Simulation summary

formula	space group	functional	remark	result
tetragonal zirconium osmium carbide Zr₃OsC	P4/mmm, no. 123	r2SCAN meta-GGA	-	volume 17.1 A^3/atom
orthorhombic BrF₂KPb	Cmcm, no. 63	r2SCAN+rVV10	-	calculated density 5.51 g/cm3; cohesive energy (E_coh) 3.83 eV atom⁻¹
Pm2Bi4O9	C2/m	r2SCAN meta-GGA	-	volume 16.8 A^3/atom
monoclinic sodium molybdenum fluoride NaMoF₄	P2₁/c, no. 14	r2SCAN+U	-	magnetic moment per atom 0.00 μB/atom
monoclinic silver copper manganese telluride AgCuMnTe₂	Cc, no. 9	a study of an altermagnet's splitting in HSE06 (with r2SCAN's k-mesh correction)	from a coarse k-mesh	HSE06 mean altermagnetic band splitting 0.065 eV
tetragonal ordered Rb₀.₅Li₀.₅F	I4̄2d, no. 122	r2SCAN+rVV10	-	calculated density 3.65 g/cm3; energy above the lowest-energy combination of other phases 44 meV per atom; cohesive energy (E_coh) 4.07 eV atom⁻¹
trigonal rubidium potassium iron oxide RbKFe₄O₈	P312, no. 149	r2SCAN+U	-	calculated density 3.34 g/cm3; energy above the lowest-energy combination of other phases 128 meV per atom
tetragonal potassium cobalt phosphide KCoP	P4/nmm, no. 129	r2SCAN meta-GGA	-	calculated band gap E_g 0.00 eV